First-principles data

| formula | symmetry | case | theory | result |
|---|---|---|---|---|
| AlCu | P4/mmm, no. 123 | (001) in-plane biaxial strain of +1.5% | GGA-PBEsol | strain normal to the (001) plane -1.763 % |
| YScInN3 | P3m1 | - | r²SCAN | theoretical band gap 1.60 eV |